Q: What does DFT-r2SCAN give for the (30-31) Cu7Si surface (space group No. 187)?
A: The surface energy per unit area is 1.57 J/m².

Q: What does DFT-r2SCAN give for the neutral scandium vacancy in Pd5Sc2Ge3 (space group No. 36) (Sc-rich)?
A: The formation energy E_f is 3.02 eV.